[SevenNet-l3i5 (machine-learned potential)] ZnSc₂Se₂Te₂ (C2, monoclinic): bulk modulus B0 = 24 GPa
[GFN1-xTB (tight binding)] zinc-blende SiGe (F4̄3m, cubic), at 4 GPa: volume = 22.1 Å^3/atom
[DFT-PBEsol] Li₂Cd₂NAs (R3m, rhombohedral), at 15 GPa: volume = 13.9 Å^3/atom
[DFT-r2SCAN] CrHfCN (P4/mmm, tetragonal): density of states within about 0.2 eV of the Fermi energy = 0.234 states/eV per atom, average Fermi velocity = 5.959 10⁵ m/s, spin polarization near the Fermi level = 43.17 %, largest on-site spin moment = 2.723 μ_B